{"formula": "monoclinic Hf(CN2)2", "sg": "C2/c", "xc": "r2SCAN+rVV10", "bulk modulus B_0 [GPa]": 33}
{"formula": "rhombohedral V2Be3Si", "sg": "R-3m", "xc": "r2SCAN meta-GGA", "bulk modulus B_0 [GPa]": 186}
{"formula": "YRuIrSn", "sg": "F-43m", "xc": "DFT (PBEsol)", "bulk modulus B_0 [GPa]": 176}
{"formula": "monoclinic GeIr2Te3", "sg": "P2_1", "xc": "r2SCAN+rVV10", "bulk modulus B_0 [GPa]": 142}
{"formula": "orthorhombic PdGeSe", "sg": "Pca2_1", "xc": "r2SCAN+rVV10", "bulk modulus B_0 [GPa]": 114}
{"formula": "hexagonal Re2OsIr", "sg": "P-6m2", "xc": "r2SCAN meta-GGA", "bulk modulus B_0 [GPa]": 406}
{"formula": "rhombohedral ordered Sn0.125Ge0.875Te", "sg": "R3m", "xc": "r2SCAN+rVV10", "bulk modulus B_0 [GPa]": 36}
{"formula": "Sr3NiO4", "sg": "Cmcm", "xc": "r2SCAN+rVV10", "bulk modulus B_0 [GPa]": 103}